DFT results

With PBEsol, we obtain for trigonal CdZnSe₂ (P3m1, no. 156) a density of 5.541 g/cm3, a mean nearest-neighbour distance of 2.491 Å, a unit-cell parameter a of 4.124 Å, a c lattice constant of 6.830 Å and a mean bond length between the Zn site and its 4 nearest neighbours of 2.479 Å.